Calculated properties

Crystal  Case  Theory  Remark  net Bader charge of the carbon atom under attack [e]  net Bader charge of the other C atom of the double bond [e]  Bader charge of the molecule-derived Br [e]  Bader charge on the transferred H atom [e]
a-C:H with 36 at.% H (modeled as C96H54)  reaction C=C + HBr → C(Br)-CH of one molecule with one C=C bond, at one 1.34 Å bond picked as typical, with the attacked C bonded to 1 H and 2 C, and the double bond's other C to 3 C at angles of 114° and 123° to the bond, at the transition state  r2SCAN+rVV10  the glass is a bond-switching model; the highest of 2 saddles  -0.03  0.04  -0.38  0.09